Compound, System, Functional, Remark, d_min(O–Mo) [Å], Longest O–Mo bond length [Å], Bond length between surface O and adsorbate Hf [Å]
Mo(110)-(2×1) with 0.5 ML of O in threefold hollow sites, "surface O atom (bonded to 3 Mo, and to Hf of the adsorbate; 0.1 Å above the adsorbate-free surface's top heavy atom; one of 2 alike) beside reacted Hf(NEtMe)4 (split into C9H24HfN3 (on Mo and O) and C3H8N (on Mo)), adsorbate coverage of 0.55 per nm²", r²SCAN+rVV10, other products may be lower, 2.05, 2.18, 2.23